Simulation summary

Calculations on the (101) surface of PrAsTe (Pnma) with DFT-r2SCAN yield a γ_surf of 0.7 J m⁻².

With DFT-r2SCAN, we obtain for a (001)-oriented surface of Th₂Tc₂C₃ (thorium technetium carbide) (C2/m) a γ_surf of 1.6 J m⁻².

Calculations on a (100)-oriented surface of TeSe (P1) with r2SCAN+rVV10 yield a γ_surf of 0.2 J m⁻².

With DFT-r2SCAN, we obtain for a (311)-oriented surface of Ga₈Sb₇P (F4̄3m) a γ_surf of 0.6 J m⁻².

With DFT-r2SCAN, we obtain for a (001)-oriented surface of Pd₅Au₇ intermetallic (C2/m) a γ_surf of 1.1 J m⁻².

With r2SCAN+rVV10, we obtain for a (100)-oriented surface of TlSe-type InGaSe₂ (remark: perhaps lowered by a distortion) a γ_surf of 0.3 J m⁻².

Calculations on a (100)-oriented surface of SrNbO₃ (strontium niobium oxide) (Pnma) with DFT-r2SCAN yield a γ_surf of 1.5 J m⁻².

With DFT-r2SCAN, we obtain for a (112̄1)-oriented surface of CaPt₂B (calcium platinum boride) (P6₂22) a γ_surf of 1.4 J m⁻².

Calculations on the (401) surface of Fe5Co4Ge (C2/m) with DFT-r2SCAN yield a γ_surf of 2.5 J m⁻².

Calculations on a (100)-oriented surface of NaCl-type KI with r2SCAN+rVV10 yield a γ_surf of 0.2 J m⁻². Experiment gives KI (Fm-3m) a surface energy of 0.139 J/m² ((001) face, extrapolated to 0 K, cleavage or contact angle).

Calculations on a (331)-oriented surface of D03 Fe₃Ga with DFT-r2SCAN yield a γ_surf of 2.0 J m⁻².

Calculations on a (110)-oriented surface of WRu₂Zn intermetallic (Fm3̄m) with DFT-r2SCAN yield a γ_surf of 2.8 J m⁻².